Calculated properties

| formula | space group | method | result |
|---|---|---|---|
| CaYCu$_{2}$Ga$_{4}$ | Amm2, No. 38 | r²SCAN | number of electrons in occupied 4d states per Y atom 2.2; E$_{F}$-referenced center of mass of the occupied Y 4d partial DOS -2.64 eV; number of electrons in occupied 3d states per Cu atom 9.7; E$_{F}$-referenced center of mass of the occupied Cu 3d partial DOS -3.56 eV; number of electrons in occupied 4s states per Ga atom 1.2; E$_{F}$-referenced center of mass of the occupied Ga 4s partial DOS -6.62 eV |
| WMo$_{2}$Te$_{2}$Se$_{2}$S$_{2}$ | P3m1, No. 156 | r2SCAN+rVV10 | main component V$_{zz}$ of the EFG tensor at W -20.2 ×10²¹ V/m²; η$_{Q}$(W) 0.00 |
| Pd3CuZn2 | Cmmm | r²SCAN | worst-axis resistivity scaling figure of merit ρ$_{0}$ × λ 15.9 ×10⁻¹⁶ Ω m² |
| BaMgRhGa2 | P4/mmm | r²SCAN | R at λ = 450 nm 51 %; R at λ = 550 nm 45 %; R at λ = 633 nm 45 %; R at λ = 650 nm 44 % |
| K$_{2}$Zn$_{3}$S$_{4}$ | Ibam, No. 72 | r2SCAN shifted to the HSE06 gap | direct optical absorption onset E$_{onset}$ at 1 μm⁻¹ 3.85 eV; calculated excess of the optical onset over the energy gap 0.08 eV; direct optical absorption onset E$_{onset}$ at 10 μm⁻¹ 4.68 eV; α at 589 nm (direct transitions only) 0.00 per μm; ideal solar cell efficiency η (thickness L = 0.5 μm, direct absorption) 0.2 % |
| Sr$_{2}$GeO$_{4}$ | Pna2$_{1}$, No. 33 | r²SCAN | effective mass of electrons along the crystallographic b axis 0.42 m0; electron effective mass along c 0.42 m0; a-axis electron effective mass 0.44 m0 |
| C14H10F6N6 | C2/c | r2SCAN+rVV10 | number of electrons in occupied 2p states per F atom 5.2; DOS-weighted average of E − E$_{VBM}$ over occupied F 2p states -5.76 eV |
| UCo$_{3}$ | R-3m, No. 166 | r²SCAN | calculated bandgap energy 0.0 eV |
| CuInZrTe$_{3}$ | P2$_{1}$/m, No. 11 | HSE | calculated bandgap energy 0.2 eV |
| Ba$_{4}$Ru$_{3}$O$_{10}$ | Cmce, No. 64 | r²SCAN | number of electrons in occupied 5p states per Ba atom 5.9; DOS-weighted average of E − E$_{VBM}$ over occupied Ba 5p states -12.31 eV; number of electrons in occupied 4d states per Ru atom 5.9; DOS-weighted average of E − E$_{VBM}$ over occupied Ru 4d states -3.82 eV; number of electrons in occupied 2p states per O atom 5.0; DOS-weighted average of E − E$_{VBM}$ over occupied O 2p states -3.85 eV |
| Rb$_{3}$Np$_{2}$ZrSe$_{6}$ | C2/m, No. 12 | r2SCAN+rVV10 | calculated bandgap energy 0.0 eV |
| Mg3Ga2 | P4/mbm | r²SCAN | mean atoms-in-molecules (AIM) basin volume for Mg 8.1 Å³; mean atoms-in-molecules (AIM) basin volume for Ga 37.5 Å³ |
| V$_{2}$OF$_{4}$ | C2/c, No. 15 | r2SCAN+U | absolute value of eQV_zz/h at the oxygen nucleus 0.841 MHz; position of the highest-frequency peak in the oxygen NQR spectrum 0.249 MHz |
| Ba$_{2}$Rh$_{3}$IrSn$_{4}$ | P-4m2, No. 115 | r²SCAN | number of electrons in occupied 5s states per Sn atom 1.5; E$_{F}$-referenced center of mass of the occupied Sn 5s partial DOS -7.68 eV; number of electrons in occupied 5p states per Sn atom 2.8; E$_{F}$-referenced center of mass of the occupied Sn 5p partial DOS -3.03 eV |
| Cu$_{2}$HfIn | P6$_{3}$/mmc, No. 194 | r²SCAN | volume-normalized absorption cross section of a small nanosphere in water (400–700 nm) 13 μm²/μm³; volume-normalized absorption cross section of a small nanosphere in water (700–1350 nm) 4.7 μm²/μm³ |
| YTi2Ge2 | I4/mmm | r²SCAN | nearest-neighbour Ge–Ge distance 2.50 Å; shortest Ti–Ge distance 2.63 Å; shortest Y–Ge distance 3.13 Å |
| Zr$_{3}$Pd$_{3}$Al$_{2}$ | P6$_{3}$/mcm, No. 193 | r²SCAN | N(E$_{F}$) 0.69 per eV per atom |
| Y2Ti4Al3N3 | C2/c | r²SCAN | main component V$_{zz}$ of the EFG tensor at Y 3.50 ×10²¹ V/m²; η$_{Q}$(Y) 0.51 |
| Hf5FeCo4 | P4/mmm | r²SCAN | Hf 5d projected DOS at the Fermi level (states/eV per Hf atom) 0.42; Fe 3d projected DOS at the Fermi level (states/eV per Fe atom) 0.43; Co 3d projected DOS at the Fermi level (states/eV per Co atom) 0.16 |
| TlAcF$_{4}$ | I4$_{1}$/amd, No. 141 | r2SCAN shifted to the HSE06 gap | direct optical absorption onset E$_{onset}$ at 1 μm⁻¹ 5.87 eV; calculated excess of the optical onset over the energy gap 0.12 eV; direct optical absorption onset E$_{onset}$ at 10 μm⁻¹ 6.02 eV; α at 589 nm (direct transitions only) 0.00 per μm; ideal solar cell efficiency η (thickness L = 0.5 μm, direct absorption) 0.0 % |
| LaY$_{2}$In$_{2}$ | P4/mbm, No. 127 | r²SCAN | number of electrons in occupied 5s states per In atom 1.2; E$_{F}$-referenced center of mass of the occupied In 5s partial DOS -5.54 eV; number of electrons in occupied 5p states per In atom 2.3; E$_{F}$-referenced center of mass of the occupied In 5p partial DOS -1.68 eV |
| K3Ac2BiS6 | C2/m | r2SCAN shifted to the HSE06 gap + spin-orbit coupling | refractive index extrapolated to infinite wavelength 2.30; ε$_{inf}$ 5.30; index of refraction n for 589 nm light 2.48; birefringence Δn at long wavelengths 0.141; Δn at 589 nm 0.189; Abbe number (ν$_{d}$) 8.4 |
| Hf$_{2}$CTe | P6$_{3}$/mmc, No. 194 | r²SCAN | volume-normalized absorption cross section of a small nanosphere in water (400–700 nm) 18 μm²/μm³; volume-normalized absorption cross section of a small nanosphere in water (700–1350 nm) 5.9 μm²/μm³ |
| AgAuSe$_{4}$ | P2/c, No. 13 | HSE | calculated bandgap energy 0.6 eV |